Simulation summary

compound & space group & system & method & remark & result & experimental value \\
\hline
In4MgNi & No. 63 & - & r²SCAN+rVV10 & - & theoretical density 7.09 g/cm^3; formation energy ΔE_cp relative to the most competing phases 49 meV atom⁻¹; cohesive energy E_c 2.99 eV atom⁻¹; DOS at the Fermi level 0.34 per eV per atom & - \\
Ru4Sc3Ta & No. 229 & spin-orbit: if heavy & the Boltzmann equation for a metal (on r²SCAN's electron-phonon coupling, with PBEsol's spin-orbit correction) & - & phonon-limited electrical resistivity at 300 K (r2SCAN, including any spin-orbit correction) 4.22 μΩ cm; electrical resistivity due to phonon scattering at 300 K in the direction of highest conductivity (r²SCAN plus any spin-orbit coupling correction) 4.22 μΩ cm; r2SCAN electrical resistivity anisotropy ratio (max/min, including any SOC correction) 1.00; electron λ_mfp (300 K, r2SCAN, any SOC correction applied) 27.0 nm; Drude scattering time τ at 300 K 31.2 fs; r2SCAN resistivity of a square wire of width 8 nm at 300 K, including any spin-orbit correction 15.6 μΩ cm & - \\
KNb6Se8 & No. 147 & - & r²SCAN & - & modulus of rigidity (G) 52 GPa; E 129 GPa & - \\
bixbyite indium oxide & No. 206 & - & HSE06, on the structure from r²SCAN+rVV10 & - & ε_∞ (HSE06) 4.02 & electronic permittivity = 3.95 \\
Sr2Au3In4 & P-62m & - & r²SCAN & - & theoretical density 8.98 g/cm^3; formation energy ΔE_cp relative to the most competing phases -10 meV atom⁻¹; cohesive energy E_c 3.25 eV atom⁻¹; DOS at the Fermi level 0.40 per eV per atom & - \\
antimony phosphate (SbPO4) & No. 14 & (100) face & r²SCAN+rVV10 & - & valence band maximum below the vacuum level 6.62 eV & - \\
HfN3Zr2 & No. 164 & - & the Boltzmann equation for a metal (on r²SCAN's electron-phonon coupling, with PBEsol's spin-orbit correction) & - & electron λ_mfp (300 K, r2SCAN, any SOC correction applied) 4.5 nm; phonon-limited electrical resistivity at 300 K (r2SCAN, including any spin-orbit correction) 17.33 μΩ cm; r2SCAN resistivity of a square wire of width 8 nm at 300 K, including any spin-orbit correction 25.7 μΩ cm; τ_Drude (300 K, r2SCAN, SOC-corrected where applicable) 4.3 fs; r2SCAN electrical resistivity anisotropy ratio (max/min, including any SOC correction) 1.07; electrical resistivity due to phonon scattering at 300 K in the direction of highest conductivity (r²SCAN plus any spin-orbit coupling correction) 16.94 μΩ cm & - \\
GaHfZn2 & No. 123 & (113) face & r²SCAN+rVV10 & - & specific surface energy 2.02 J/m2 & - \\
Sc3Ni3Zn & Cmcm & - & r²SCAN & - & ΔE_f -0.46 eV atom⁻¹ & - \\
CuIn2AsS2 & I-4m2 & - & HSE06 & - & calculated min. direct gap 0.67 eV & - \\
CuHg2InSe4 & No. 8 & - & Boltzmann equation in the hybrid HSE06 & - & relative coherence contribution to the lattice thermal conductivity at 300 K (HSE06) 11.48 %; mode-averaged phonon linewidth normalized by frequency at 300 K with the HSE06 hybrid functional 6.6 % & - \\
Sr3Ge2N2 & P21/m & - & r²SCAN, with independent particles & - & thin-film extinction coefficient (k) at λ = 248 nm 1.45; film refractive index at 248 nm 1.84 & - \\
Ge2K2O7Pb2 & No. 147 & - & r²SCAN+rVV10 & - & magnetic moment 0.00 Bohr magnetons per atom & - \\
In2Mg2Te5 & No. 5 & - & r²SCAN+rVV10 & - & calculated min. direct gap 1.68 eV & - \\
AgCuZnSiSe4 & I-4 & - & r²SCAN & - & theoretical density 5.34 g/cm^3; formation energy ΔE_cp relative to the most competing phases 35 meV atom⁻¹; cohesive energy E_c 3.33 eV atom⁻¹ & - \\
O7WY3 & No. 63 & - & r²SCAN+U+rVV10 & the magnetic order is undecided & maximum local magnetic moment 0.45 Bohr magnetons; magnetic polarization J 0.08 T; energy of the lowest non-ferromagnetic order relative to the ferromagnetic state 0.0 meV per magnetic atom & - \\
ErISe & No. 59 & - & r²SCAN+rVV10 & - & r2SCAN Boltzmann-transport lattice thermal conductivity κ_l along the best-conducting direction at 300 K 4.20 W/mK & - \\
AgAlS4Sn & No. 74 & - & r²SCANh & - & calculated E_g 1.47 eV & - \\
Bi2LaMg2 & No. 164 & - & GGA-PBEsol & - & atomic volume 30.1 Å³/atom & - \\
CdMg2Te5Zn2 & No. 119 & temperature: 300 & HSE06 & - & largest eigenvalue of the κ_l tensor at 300 K (HSE06 + BTE) 7.49 W/mK; average lattice thermal conductivity without isotope scattering at 300 K from the Boltzmann transport equation using HSE06 6.65 W/mK; 4ph share of the total scattering rate of heat-carrying phonons at 300 K (HSE06 phonon BTE) 19.1 %; Λ_50 at 300 K (phonon BTE, HSE06) 121.6 nm; a-axis lattice thermal conductivity at 300 K (BTE, HSE06) 7.49 W/mK; lattice thermal conductivity along the b axis at 300 K from the Boltzmann transport equation with HSE06 7.49 W/mK & - \\
In4STe3 & No. 186 & - & MPB, on r²SCAN+rVV10 with the gap of HSE06 & - & minimum waveguide pitch (two guides, λ = 1550 nm) 1080 nm & - \\
Hf6Zr3N & Cmc21 & - & r²SCAN & - & magnetic moment 0.00 Bohr magnetons per atom & - \\
C5Hf8 & No. 166 & - & r²SCAN, from the Fermi surface & - & mean plasma energy ħω_p 2.34 eV & - \\
titanium diantimonide (TiSb2) & No. 140 & - & Ziman's formula (on r²SCAN's electron-phonon coupling, with PBEsol's spin-orbit correction) & - & phonon-limited TCR at 300 K (r2SCAN, including any SOC correction) 0.363 % per K & - \\